crystal, system, theory, remark, result
InGaZnO4 in the amorphous phase, "O atom (bonded to 2 In, 1 Ga and 1 Zn at 1.84 to 2.29 Å), pristine, quenched model 3", r2SCAN, such values missed their lab check; a learned potential made the glass, quadrupole coupling C_Q of ¹⁷O -1.59 MHz; field-gradient asymmetry η 0.34
N(CH3)3 adsorbed on Al/Rh-terminated RhAl(110), surface cell area 1.01 nm², rev-vdW-DF2, not checked against measurements, mean adsorption energy per adsorbate (negative if bound) (1.0 per nm²) -1.03 eV; mean adsorption energy per adsorbate (negative if bound) (2.0 per nm²) -0.93 eV; mean adsorption energy per adsorbate (negative if bound) (3.0 per nm²) -0.70 eV
Na + P system (two neutral atoms in free space), "positive sign corresponds to δ+ on P, lowest electronic state obtained", scalar-relativistic r2SCAN, -, dipole moment (2.4 Å apart) -6.80 D
"initially bare Cu(100), after adsorbing 11.8 N per nm²", 1.01 nm² cell, r2SCAN+rVV10, the slab may be too thin, mean Bader charge (added N bonded to 5 Cu) -1.27 e; mean N-Cu bond length (added N bonded to 5 Cu) 1.838 Å
pristine TiN(100), "MoCl5 adsorbed on a full inhibitor layer of acetic acid (bound by AcOH → C2H3O2* + ½ H2; 5.6 per nm²), 1.78 nm² supercell", r2SCAN+rVV10, "not checked against measurements; the adsorbed precursor is ionized, so this holds only at about one per cell", molecular adsorption energy (negative if bound) -2.05 eV
"HCl adsorbed on Si(100)-(2×1) with one OH and one H per dimer, all OH on the same side of the row", "intact molecule, surface coverage 0.85 nm^-2", r2SCAN+rVV10, -, deformation energy of the surface 0.10 eV; deformation energy of the adsorbate 0.08 eV; interaction energy of the deformed adsorbate and surface -0.71 eV; nonlocal dispersion term of the adsorption energy -0.13 eV; zero-point energy change on adsorption 0.05 eV; highest harmonic wavenumber of the adsorbate 1948 cm-1
amorphous In-Ga mixed oxide with a molar In-to-Ga ratio of 1:5, "Ga atom (bonded to 4 O; 3.42 Å from the defect) at interstitial H (charge +1; as a hydroxyl; nearest metals In at 2.4 Å, Ga at 2.5 Å, In at 2.6 Å, Ga at 3.0 Å and Ga at 3.4 Å)", r2SCAN, "not checked against measurements; a learned potential made the glass; without the cell's charged background, about 0.2 eV higher per unit of positive charge; with the core hole its sign may differ", initial-state Ga 1s binding-energy shift (relative to its element's mean in the defect-free film) -0.17 eV; initial-state Ga 1s binding-energy shift (relative to the same atom without the defect) 0.03 eV
"hydroxylated monoclinic HfO2(-111), with 2.3 terminal OH and 2.3 bridging OH per nm²", "Hf atom (in Br2HHfO; bonded to O and 2 Br, and to 3 O of the surface) of the adsorbed product of the step O-HfBr3* + H2O → O-HfBr2(OH)* + HBr (earlier: HfBr4 binds at O-H and loses Br as HBr), coverage 0.76 per nm²", HSE06 ΔSCF on r2SCAN+rVV10 geometries, "its lab check passed, but had no case like this; its calibration, in a metal, may not carry over; the product may have lower forms; less sure for a transition metal in a compound", "core-level Hf 4f7/2 binding energy (from the vacuum level of the adsorbate-free surface, calibrated to one measured line) 21.81 eV"
pristine RuAl(110), "surface Ru atom (bonded to H, 6 Al and 4 Ru; level with the adsorbate-free surface's top heavy atom; one of 2 alike) beside reacted PH3 (split into HP (on Ru) and 2 × H (on Ru)), coverage = 1.00/nm2", PBEsol ΔSCF on r2SCAN+rVV10 geometries, "its lab check passed, but had no case like this; its calibration, in a metal, may not carry over; other products may be lower", "core-level Ru 3d5/2 binding energy (from the Fermi level, calibrated to one measured line) 278.63 eV"
Mo2(O2CCF3)4 sublimation to MoC4F6O4 vapor (per 1/2 mol of Mo2(O2CCF3)4), P-1 molecular crystal with 1 formula unit in the primitive unit cell, r2SCAN+rVV10//rev-vdW-DF2, the same calculation in rev-vdW-DF2 missed its lab check on differences between like compounds, static sublimation energy (no vibrations) 372.0 kJ/mol; sublimation enthalpy at 298 K 364.1 kJ/mol
the aqueous cleavage of the Si-F bond of Si(OSiH3)2(OH)-F (a cluster model of fluorinated SiO2) by water, "3 further explicit waters, in pure water, associative path", ωB97M-V/C-PCM//B3LYP-D4, this method missed its lab check, "Gibbs energy barrier at 25 °C (largest rise from the reactants or any minimum reached first) 76.2 kJ/mol; log10 of the Eyring rate per bond in s⁻¹ (25 °C, in pure water) -0.6"
aqueous-phase oxidation of GeH2(SiH3)-SiH3 (a cluster representing SiGe) at the Ge-Si bond by the HO2⁻ ion, "1 further explicit water, etchant at 1 mol/L, multistep oxidation", LC-ωPBE-D3(BJ)/SMD//B3LYP-D4, "this method missed its lab check; with so few waters the separated reactants lie too high, so the etchant seems too reactive; ωB97M-V's barriers for Ge and SiGe are far above those from measured etch rates", "Gibbs energy barrier at 25 °C (largest rise from the reactants or any minimum reached first) 59.1 kJ/mol; log10 of the Eyring rate per bond in s⁻¹ (25 °C, 1 mol/L of etchant) 2.4"
α-cristobalite SiO2(101) with 4.9 NH2 per nm², "Si atom (in C3H9Si; bonded to 3 C, and to N of the surface) of the adsorbed product of the step N-H* + SiMe3(NMe2) → N-SiMe3* + HNMe2, coverage 0.61 per nm²", r2SCAN+rVV10, "one of several forms of this termination; the surface is metastable, as it has a lower form; the product may have lower forms", bond length Si-C 1.87 Å; bond length Si-N (to the surface) 1.74 Å; height above the adsorbate-free surface's top heavy atom 1.5 Å
Al-doped stepped Ir(211) (one dopant atom on the Ir site 4.6 Å below the surface), -, RPBE on rescaled rev-vdW-DF2 geometries, the same calculation in rev-vdW-DF2 missed its lab check on pure metals, "substitution energy (Al taken from solid Al, Ir returned to solid Ir) -1.31 eV"
amorphous oxide with a metal composition of In:Ga:Zn = 1:1:4, "O atom (bonded to 4 Zn; 3.29 Å from the defect) at interstitial H (charge +1; as a hydroxyl; nearest metals Zn at 2.5 Å, Zn at 2.5 Å, Zn at 2.6 Å, Zn at 2.7 Å and Ga at 3.2 Å)", HSE06 on r2SCAN geometries, such values missed their lab check; a learned potential made the glass, quadrupole coupling C_Q of ¹⁷O -1.56 MHz
amorphous oxide with a metal composition of In:Ga:Zn = 2:1:1, "O atom (bonded to 3 In and 1 Ga; 3.90 Å from the defect) at interstitial H (charge -1; as a hydroxyl; nearest metals In at 2.6 Å, In at 2.7 Å, Zn at 2.8 Å, Ga at 2.8 Å and Zn at 3.2 Å)", HSE06 on r2SCAN geometries, "such values missed their lab check; a learned potential made the glass; it may ionize in a larger cell; metals trap two of the electrons, and in HSE06 such forms are almost never as stable as charge +1", quadrupole coupling C_Q of ¹⁷O 1.84 MHz